[r2SCAN ΔSCF on r2SCAN+rVV10 geometries] bare AlN (10-10) substrate, N atom (in C4H12NSi; bonded to 2 C and Si, and to Al of the surface) of reacted SiMe2(NMe2)2 (split into C4H12NSi (on Al and N) and C2H6N (on Al)), surface coverage 1.08 nm⁻² (remark: its lab check passed, but had no case like this; other products may be lower): N 1s core-level binding energy (CLBE, from the surface's pre-adsorption vacuum level, aligned to one measured peak) = 404.59 eV, N 1s binding energy shift relative to the substrate peak = 3.48 eV, initial-state contribution to the N 1s core-level shift relative to the substrate peak = 2.83 eV, final-state contribution to the N 1s core-level shift relative to the substrate peak = 0.65 eV
[HSE06 ΔSCF on r2SCAN+rVV10 geometries] amorphous SiO2 with 4.1 OH per nm², N atom (in C4H12N, which has no bond to the surface; bonded to 3 H and C; donating 2 H bonds to O) of reacted tBuNH2 (turned into C4H12N (with H from the slab, with no bond to the surface)), coverage 0.69 per nm² (remark: its lab check passed, but had no case like this; one small patch, and a learned potential made the glass; the surface is metastable, as it has a lower form; other products may be lower): N 1s core-level binding energy (CLBE, from the surface's pre-adsorption vacuum level, aligned to one measured peak) = 407.36 eV
[r2SCAN ΔSCF on r2SCAN+rVV10 geometries] gaseous nitrous oxide (N2O), N atom (bonded to N), gas phase, single molecule: vacuum-referenced N 1s core-level binding energy calibrated against one experimental peak = 408.52 eV, N 1s BE shift from N with 3 bonded H neighbors in NH₃ vapor = 3.00 eV, initial-state part of BE(N 1s) − BE(1s of N bonded to 3 H in NH₃ gas) = 3.11 eV, final-state relaxation contribution to the N 1s chemical shift from nitrogen bonded to 3 hydrogen atoms in the free NH₃ molecule = -0.11 eV
[RPBE ΔSCF on r2SCAN+rVV10 geometries] gaseous tris(dimethylamino)arsine (As(NMe2)3), N atom (bonded to 2 C and As; one of 3 alike), gas phase, single molecule (remark: its lab check passed, but lacked some of these elements): vacuum-referenced N 1s core-level binding energy calibrated against one experimental peak = 403.55 eV, N 1s BE shift from N with 3 bonded H neighbors in NH₃ vapor = -1.97 eV
[RPBE ΔSCF on r2SCAN+rVV10 geometries] bare NiAl (110) substrate, N atom (bonded to N and C, and to Al of the surface) of intact adsorbed benzotriazole, surface coverage 1.08 nm⁻² (remark: its lab check passed, but had no case like this): binding energy of the N 1s photoemission line (zero at the Fermi level, calibrated using one measured line) = 399.48 eV
[r2SCAN ΔSCF on r2SCAN+rVV10 geometries] adsorbate-free W (110) facet, N atom (bonded to 3 W of the surface) of reacted NF3 (split into N (on W) and 3 × F (on W)), surface coverage 0.88 nm⁻² (remark: its lab check passed, but had no case like this; other products may be lower): binding energy of the N 1s photoemission line (zero at the Fermi level, calibrated using one measured line) = 396.26 eV
[PBEsol ΔSCF on r2SCAN+rVV10 geometries] non-crystalline Al₂O₃ carrying 7.2 OH per nm² of surface, N atom (bonded to H, C and N; donating an H bond to O) of intact adsorbed 1,2,4-triazole, surface coverage 0.90 nm⁻² (remark: one small patch, and a learned potential made the glass; the surface is metastable, as it has a lower form): N 1s core-level binding energy (CLBE, from the surface's pre-adsorption vacuum level, aligned to one measured peak) = 406.96 eV
[RPBE ΔSCF on r2SCAN+rVV10 geometries] bare Cu(111), N atom (bonded to 3 Si, and to Cu of the surface) of intact adsorbed trisilylamine, coverage 1.14 per nm² (remark: its lab check passed, but had no case like this): binding energy of the N 1s photoemission line (zero at the Fermi level, calibrated using one measured line) = 397.82 eV
[HSE06 ΔSCF on r2SCAN+rVV10 geometries] bare Si(100) p(2×2) surface with tilted dimers, N atom (bonded to 2 C and Si, and to Si of the surface) of intact adsorbed SiMe3(NMe2), surface coverage 0.85 nm⁻² (remark: its lab check passed, but had no case like this): N 1s core-level binding energy (CLBE, from the surface's pre-adsorption vacuum level, aligned to one measured peak) = 405.49 eV
[PBEsol ΔSCF on r2SCAN+rVV10 geometries] adsorbate-free Rh (111) facet, N atom (bonded to 2 H and N, and to Rh of the surface; one of 2 alike) of intact adsorbed N2H4, surface coverage 1.01 nm⁻²: binding energy of the N 1s photoemission line (zero at the Fermi level, calibrated using one measured line) = 401.10 eV
[r2SCAN ΔSCF on r2SCAN+rVV10 geometries] bare Mo(110), N atom (in C2H6N; bonded to 2 C, and to 2 Mo of the surface) of reacted Mo(NtBu)2(NMe2)2 (split into C10H24MoN3 (on Mo) and C2H6N (on Mo)), coverage 0.65 per nm² (remark: its lab check passed, but had no case like this; other products may be lower): binding energy of the N 1s photoemission line (zero at the Fermi level, calibrated using one measured line) = 398.46 eV
[LAK ΔSCF on r2SCAN geometries] TiN(111)/orthorhombic Hf₀.₅Zr₀.₅O₂/TiN(111) stack with 5.6 additional O atoms per nm², N atom (bonded to 6 Ti at 2.04 to 2.10 Å; 3.0 Å from the defect's centre; 1.1 Å into the electrode from the electrode's outer plane that the polarization points towards) at O on N's site (1.1 Å into the electrode from the electrode's outer plane that the polarization points towards) in a stack (remark: atoms' shifts narrowly missed their lab check; one small model of the interface; the oxide has a head-to-head domain wall): nitrogen 1s photoelectron binding energy Eb below the Fermi level, calibrated to one experimental reference line = 397.75 eV, N 1s XPS peak shift on the binding-energy scale, measured from the mean position inside the defect-free electrode = 0.85 eV
[HSE06 ΔSCF on r2SCAN+rVV10 geometries] amorphous Si₃N₄ surface with 4.3 NH₂ and 4.3 NH groups per nm², surface N atom (bonded to H and Si, and to Si of the adsorbate; 0.2 Å below the adsorbate-free surface's top heavy atom) beside reacted SiF4 (split into F3Si (on N) and F (on Si)), surface coverage 0.86 nm⁻² (remark: its lab check passed, but had no case like this; one small patch, and a learned potential made the glass; the surface is metastable, as it has a lower form; other products may be lower): N 1s core-level binding energy (CLBE, from the surface's pre-adsorption vacuum level, aligned to one measured peak) = 402.32 eV, N 1s binding energy shift relative to the substrate peak = 1.25 eV
[HSE06 ΔSCF on r2SCAN+rVV10 geometries] gaseous 2-dimethylaminoethanol (Hdmae), N atom (bonded to 3 C), gas phase, single molecule: vacuum-referenced N 1s core-level binding energy calibrated against one experimental peak = 405.04 eV, N 1s BE shift from N with 3 bonded H neighbors in NH₃ vapor = -0.48 eV
[HSE06 ΔSCF on r2SCAN+rVV10 geometries] clean anatase-TiO₂(101) slab, N atom (in C6H18HfN3; bonded to 2 C and Hf) of the adsorbed product of the step Hf(NMe2)4 → Hf(NMe2)3* + NMe2*, surface coverage 0.86 nm⁻² (remark: its lab check passed, but had no case like this; the product may have lower forms): N 1s core-level binding energy (CLBE, from the surface's pre-adsorption vacuum level, aligned to one measured peak) = 403.32 eV
[HSE06 ΔSCF on r2SCAN+rVV10 geometries] Ge(100)-(2×1), with one OH and one H on each dimer, and every OH on the same side of the row, N atom (in C6H18HfN3; bonded to 2 C and Hf; one of 3 alike) of the adsorbed product of the step O-H* + Hf(NMe2)4 → O-Hf(NMe2)3* + HNMe2, coverage 0.78 per nm² (remark: its lab check passed, but had no case like this; the product may have lower forms): N 1s core-level binding energy (CLBE, from the surface's pre-adsorption vacuum level, aligned to one measured peak) = 402.62 eV
[RPBE ΔSCF on r2SCAN+rVV10 geometries] bare Ru(0001), N atom (bonded to 2 C and Zr, and to Ru of the surface; one of 3 alike) of intact adsorbed Zr(NMe2)4, coverage 0.99 per nm² (remark: its lab check passed, but had no case like this): binding energy of the N 1s photoemission line (zero at the Fermi level, calibrated using one measured line) = 398.62 eV
[PBEsol ΔSCF on r2SCAN geometries] TiN(001)/a-Al₂O₃/TiN(001) stack with 5.2 extra O atoms per nm², N atom (bonded to 6 Ti at 2.10 to 2.15 Å; 3.0 Å from the defect's centre; 2.2 Å into the electrode from the electrode's outer plane) at an N vacancy (4.3 Å into the electrode from the electrode's outer plane) in a stack (remark: atoms' shifts narrowly missed their lab check; one small model of the interface; the stack has a lower, rebuilt form): nitrogen 1s photoelectron binding energy Eb below the Fermi level, calibrated to one experimental reference line = 397.35 eV, N 1s XPS peak shift on the binding-energy scale, measured from the mean position inside the defect-free electrode = -0.15 eV, N 1s ΔBE (initial-state part, ref. mean BE inside the electrode without the defect) = -0.13 eV, final-state shift ΔE_final(N 1s) from the defect-free electrode-interior average = -0.02 eV
[r2SCAN ΔSCF on r2SCAN+rVV10 geometries] bare GaN (10-10) substrate, surface N atom (bonded to H and 3 Ga; level with the adsorbate-free surface's top heavy atom) beside reacted H2S (split into SH (on Ga) and H (on N)), surface coverage 1.01 nm⁻² (remark: its lab check passed, but had no case like this; other products may be lower): N 1s core-level binding energy (CLBE, from the surface's pre-adsorption vacuum level, aligned to one measured peak) = 402.73 eV, N 1s binding energy shift relative to the substrate peak = 0.94 eV, initial-state contribution to the N 1s core-level shift relative to the substrate peak = 0.23 eV, final-state contribution to the N 1s core-level shift relative to the substrate peak = 0.71 eV
[r2SCAN ΔSCF on r2SCAN+rVV10 geometries] bare TiN (100) substrate, N atom (bonded to 2 C and Hf) of intact adsorbed Hf(NMe2)4, surface coverage 0.86 nm⁻² (remark: its lab check passed, but had no case like this; the hole is probably overscreened in this small cell; a charge-transfer final state, so the main line may lie higher): binding energy of the N 1s photoemission line (zero at the Fermi level, calibrated using one measured line) = 398.96 eV, N 1s binding energy shift relative to the substrate peak = 1.74 eV, final-state contribution to the N 1s core-level shift relative to the substrate peak = 1.72 eV
[RPBE ΔSCF on r2SCAN+rVV10 geometries] adsorbate-free Co (0001) facet, N atom (in N2; bonded to N, and to Co of the surface) of reacted N2O (split into N2 (on Co) and O (on Co)), surface coverage 1.19 nm⁻² (remark: other products may be lower): binding energy of the N 1s photoemission line (zero at the Fermi level, calibrated using one measured line) = 400.02 eV
[r2SCAN ΔSCF on r2SCAN+rVV10 geometries] hydroxylated monoclinic ZrO₂(-111) surface (4.5 bridging OH/nm²), N atom (in C9H24HfN3; bonded to 2 C and Hf, and to Zr of the surface; one of 2 alike) of the adsorbed product of the step O-H* + Hf(NEtMe)4 → O-Hf(NEtMe)3* + HNEtMe, surface coverage 0.75 nm⁻² (remark: its lab check passed, but had no case like this; the product may have lower forms): N 1s core-level binding energy (CLBE, from the surface's pre-adsorption vacuum level, aligned to one measured peak) = 402.52 eV
[r2SCAN ΔSCF on r2SCAN+rVV10 geometries] clean NiSi(010) (Pnma setting, b the shortest axis), N atom (bonded to 2 Si and 2 Ni of the surface) of reacted NO (split into N (on Ni and Si) and O (on Si)), surface coverage 0.89 nm⁻² (remark: its lab check passed, but had no case like this; the thin slab distorts; the surface is metastable, as it has a lower form; other products may be lower): binding energy of the N 1s photoemission line (zero at the Fermi level, calibrated using one measured line) = 396.55 eV
[PBEsol ΔSCF on r2SCAN+rVV10 geometries] bare amorphous InGaZnO4, N atom (in C6H18N3Si; bonded to 2 C and Si, and to Zn of the surface) of reacted SiH(NMe2)3 (split into C6H18N3Si (on O and Zn) and H (on Ga)), coverage 0.86 per nm² (remark: its lab check passed, but had no case like this; one small patch, and a learned potential made the glass; other products may be lower): N 1s core-level binding energy (CLBE, from the surface's pre-adsorption vacuum level, aligned to one measured peak) = 405.32 eV